## undercoordinated O with one Si neighbor near the interface of amorphous SiO₂ on monolayer MoS₂, 0.5 Å from interface 1 on the amorphous SiO₂ side
HISS results
remark: one site in one model; a metastable level in HSE06; includes a wider rearrangement of the stack; the same calculation in HSE06 missed its lab check
transition level above valence band of monolayer MoS2 (0/-1): 0.86 eV